{"formula": "rhombohedral BaNiC2O6", "sg": "R-3m", "xc": "r2SCAN-L", "remark": "not the ground state; doubtful", "mean electron mass [m_e]": 1.76}
{"formula": "monoclinic SnIBr2", "sg": "C2/m", "xc": "r2SCAN+D3(BJ)", "mean electron mass [m_e]": 0.81}
{"formula": "trigonal In4Ga2Se5S", "sg": "P3m1", "case": "+2.4% uniaxial strain along [1-100], other dimensions held", "xc": "HSE06+D3", "remark": "doubtful: a control may not isolate what it is meant to, or may not be quite as described", "mean electron mass [m_e]": 0.15}
{"formula": "chalcopyrite MgSiP2", "sg": "I-42d", "xc": "LAK", "mean electron mass [m_e]": 0.37}
{"formula": "triclinic MgPb3TeS2Se", "sg": "P1", "xc": "vdW-DF-cx", "mean electron mass [m_e]": 0.30}
{"formula": "Hg3AsCl3", "sg": "Pm", "xc": "revTPSS", "mean electron mass [m_e]": 0.11}
{"formula": "InSbS2", "sg": "R3m", "case": "+1.5% biaxial strain in the (0001) plane, other dimensions held", "xc": "rVV10", "mean electron mass [m_e]": 0.39}
{"formula": "cubic Li6PO5I", "sg": "F-43m", "xc": "MS0", "mean electron mass [m_e]": 0.53}